| formula | case | functional | remark | result |
|---|---|---|---|---|
| free-standing (011) slab of nonpolar orthorhombic (Pbcn) HfO<sub>2</sub> with 5 cation layers | pristine surface, indexed using lattice parameters 4.9, 5.7 and 5.2 Å | one-shot HSE06 on r2SCAN+rVV10 orbitals and geometries | not checked against measurements; it may have no barrier to the lower form; only metastable; the k-mesh can miss a band edge | two-surface average ionization energy (IE) 7.41 eV; E<sub>vac</sub> − E<sub>CBM</sub> averaged over both faces 1.79 eV; calculated band gap (counting any surface states) 5.62 eV |
| t-ZrO<sub>2</sub> (001) slab in vacuum (P42/nmc, 6 cation layers) | indexed in a 3.6 × 3.6 × 5.2 Å basis, double-sided H<sub>2</sub>O adsorption, 3 per side per 26 Å² cell | HSE06 on r2SCAN+rVV10 geometries | not checked against measurements; the film left that phase as it relaxed, and what it became depends on the search; some molecules are loosely bound and turn easily; sensitive to the arrangement of H; the k-mesh can miss a band edge | ionization energy (IE) on the side with the higher vacuum energy 6.33 eV; ionisation energy I measured to the lower of the slab's two vacuum levels 6.14 eV; electron affinity of the surface with the higher vacuum level 0.84 eV; EA (lower-vacuum-level face) 0.65 eV; calculated band gap (counting any surface states) 5.49 eV |
| free-standing Hf<sub>0.5</sub>Zr<sub>0.5</sub>O<sub>2</sub> slab (parent phase: polar orthorhombic Pca21, orientation: (001), cation layers: 6) | polar axis c, Hf and Zr in alternate planes, in-plane lattice relaxed, with areas as cut, with 1 × (OH⁻ added on the positive face and H⁺ added on the negative face) per 26 Å² cell | one-shot HSE06 on r2SCAN+rVV10 orbitals and geometries | not checked against measurements; sensitive to the arrangement of H; the k-mesh can miss a band edge | ionization energy at the positive polar face 7.27 eV; E<sub>vac</sub> − E<sub>VBM</sub> at the negative polar surface 7.08 eV; electron affinity χ of the positively poled surface 2.13 eV; electron affinity (negative polarization face) 1.94 eV; calculated band gap (counting any surface states) 5.14 eV |